Q: What does optB88-vdW give for TiGeSi in F222, no. 22?
A: The DOS near EF (about ±0.4 eV) is 0.374 states/eV per atom.

Q: What does DFT (PBE) give for Cu2NiCoTi4 in P4mm, no. 99 ((1,1) superlattice)?
A: The DOS near EF (about ±0.4 eV) is 0.946 states/eV per atom, the spin polarization near the Fermi level is -16.58 % and the max. atomic spin moment ms is 1.018 Bohr magnetons.

Task: estimate the DFT (PBEsol) result for Ti2Sn in P63/mmc.
Answer: DOS near EF (about ±0.4 eV) 0.899 states/eV per atom

Task: estimate the optB88-vdW result for TiNb2CN2 in Pm, no. 6.
Answer: DOS near EF (about ±0.4 eV) 0.460 states/eV per atom

Q: What does DFT (LDA) give for tungsten digermanide in I4/mmm, no. 139?
A: The DOS near EF (about ±0.4 eV) is 0.266 states/eV per atom, the Voigt–Reuss–Hill shear modulus is 151.1 GPa, the E_VRH is 362.1 GPa, the second-order elastic constant C11 is 357.3 GPa, the second-order elastic constant C12 is 136.5 GPa and the second-order elastic constant C13 is 101.0 GPa.

Task: estimate the revPBE result for orthorhombic palladium monogermanide.
Answer: DOS near EF (about ±0.4 eV) 0.299 states/eV per atom

Q: What does PBE+rVV10L give for NbWTa2S3Te3Se2 in P3m1 (2 + 2 superlattice)?
A: The DOS near EF (about ±0.4 eV) is 0.634 states/eV per atom.

Task: estimate the PW91 result for Cd4TeSSe2 in Cm, no. 8 ((1,1) superlattice).
Answer: DOS near EF (about ±0.4 eV) 0.155 states/eV per atom

Q: What does PW91 give for Nb2TaHfC4 in P-6m2, no. 187 ((1,1) superlattice)?
A: The DOS near EF (about ±0.4 eV) is 0.323 states/eV per atom.

Task: estimate the DFT (PBE) result for WSiGe in P4/mmm, no. 123 ((1,1) superlattice).
Answer: DOS near EF (about ±0.4 eV) 0.215 states/eV per atom, Voigt–Reuss–Hill shear modulus 157.4 GPa, E_VRH 371.8 GPa, Poisson's ratio (Voigt–Reuss–Hill average) 0.181, longitudinal wave speed cL in a polycrystal 6.109 km/s and transverse wave speed cT in a polycrystalline solid 3.812 km/s

Q: What does SCAN give for W2VNbGe4Si4 in Pmmm, no. 47 ((1,1) superlattice)?
A: The DOS near EF (about ±0.4 eV) is 0.305 states/eV per atom.

Task: estimate the DFT (PBEsol) result for SnInAg2 in P2/c, no. 13 ((2,2) superlattice).
Answer: DOS near EF (about ±0.4 eV) 0.341 states/eV per atom